formula, symmetry, functional, plasma frequency [eV], rms Fermi velocity [×10⁵ m/s], resistivity times mean free path [×10⁻¹⁶ Ω m²], lowest plasma frequency [eV], highest plasma frequency [eV], resistivity times mean free path along best axis [×10⁻¹⁶ Ω m²]
Co₅ZnGe₃, P6₃/mcm, r²SCAN, 3.08, 3.19, 21.2, 2.83, 3.51, 14.3
La2RhPtIn4, Amm2, r²SCAN, 3.23, 4.11, 21.3, 3.01, 3.43, 20.0
MgHfSb, P4/nmm, r²SCAN, 3.18, 6.14, 30.8, 1.12, 3.82, 21.6
ThCr2Si2-type PrNi₂As₂, -, r²SCAN, 4.46, 5.76, 14.8, 4.17, 4.99, 12.1
TiFeCo2Ir2Ga2, P-4m2, r²SCAN, 3.09, 5.17, 27.7, 1.70, 3.59, 20.7
SrRhAgGe, P4/nmm, r²SCAN, 4.11, 5.70, 18.7, 3.09, 4.53, 16.4
NiPdAuIn, Pmmm, r²SCAN, 3.72, 6.41, 23.7, 3.27, 4.34, 18.4
Hf₂ZrSb, Cmcm, r²SCAN, 3.06, 3.99, 22.0, 1.57, 4.55, 9.97